First-principles data

- MgBi2O6 (P42/mnm), (001) surface, 19.6 Å film: LAK (remark: doubtful: it includes the strain energy of another functional's geometry) surface energy 1.66 J/m²
- NiZrGe(10-10) slab (P63mc), 3.5-Å-thick slab: HSE06 (remark: doubtful: it includes the strain energy of another functional's geometry) surface energy 2.23 J/m²
- TiScP(100) slab (P4/nmm), 13.0-Å-thick slab: HSEsol (remark: doubtful: it includes the strain energy of another functional's geometry) surface energy 2.04 J/m²
- Al2PtSr(11-20) slab (R-3m), 10.8-Å-thick slab: HSE06 (remark: doubtful: it includes the strain energy of another functional's geometry) surface energy 1.14 J/m²
- C14 Mg2Lu (P63/mmc), (10-10) surface, 10.2 Å film: HSE06 (remark: doubtful: it includes the strain energy of another functional's geometry) surface energy 0.94 J/m²
- Sc2InS (R3m), (11-20) surface, 5.3 Å film: vdW-DF3-opt2 surface energy 1.23 J/m²
- Ba2InO3F (P4/nmm), (100) surface, 10.4 Å film: PBEsol surface energy 0.73 J/m²
- Co4CuAl5 (P4/mmm), (110) surface, 8.0 Å film: r²SCAN surface energy 2.20 J/m²
- CdNa4As2(11-20) slab (R-3m), 5.1-Å-thick slab: HSE06 surface energy 0.31 J/m²
- AlYMgGe2(11-20) slab (P3m1), 4.2-Å-thick slab: LDA (remark: doubtful: it includes the strain energy of another functional's geometry) surface energy 1.05 J/m²
- HgSn2Pb2S5(010) slab (Cm), 8.3-Å-thick slab: LDA (remark: doubtful: it includes the strain energy of another functional's geometry) surface energy 0.49 J/m²
- BiLuO3(100) slab (Pnma), 12.2-Å-thick slab: SevenNet-0+D3(BJ) (machine-learned potential) surface energy 1.16 J/m²